Calculated properties

Task: estimate the HSE06 on r2SCAN geometries result for an In atom (bonded to 5 O; 3.21 Å from the defect) at interstitial H (charge -1; as a hydroxyl; nearest metals Ga at 2.4 Å, Ga at 2.4 Å, Zn at 2.5 Å, In at 3.1 Å and In at 3.2 Å) in amorphous InGaZnO4 (cooled at 3 K/ps) (remark: such values missed their lab check, which had only other elements; a learned potential made the glass; metals trap two of the electrons, and in HSE06 such forms are almost never as stable as charge +1; includes a lasting rearrangement of the glass; the sign means little, as η is near 1).
Answer: ¹¹⁵In NQCC (C_Q) 112 MHz